Computed values

* SrBiMn2O6 (Cm, no. 8): r²SCAN+U formation energy -2.12 eV per atom
* BaCu2Al3 (Cmcm): DFT (r2SCAN) formation energy -0.34 eV per atom
* Ba2Pt5Ga4 (Fmmm, no. 69): DFT (r2SCAN) formation energy -0.88 eV per atom
* KNa2NpO5 (Immm, no. 71): DFT (r2SCAN) formation energy -2.38 eV per atom
* C14H12B2O4 (P2_1/c, no. 14): r²SCAN+rVV10 formation energy -0.38 eV per atom
* C8H7KO2S (P2_1/c, no. 14): r²SCAN+rVV10 formation energy -0.32 eV per atom
* SrEuTl2 (P4/mmm, no. 123): DFT (r2SCAN) formation energy -0.53 eV per atom
* TlCrO4 (Pnma, no. 62): DFT (r2SCAN) formation energy -1.51 eV per atom
* ScRuPdAl (P4mm, no. 99): DFT (r2SCAN) formation energy -0.86 eV per atom
* MnP2O7 (P21/c): r²SCAN+U formation energy -2.23 eV per atom
* MgNbMoO6 (P4_2nm, no. 102): r²SCAN+U formation energy -2.63 eV per atom
* RhTi2Te4 (C2/m, no. 12): DFT (r2SCAN) formation energy -0.71 eV per atom